Computed values

Ga2Al3P3As2 (space group R3m, No. 160)
functional: PBEsol
harmonic average of the effective mass of holes over crystal directions: 0.236 m_e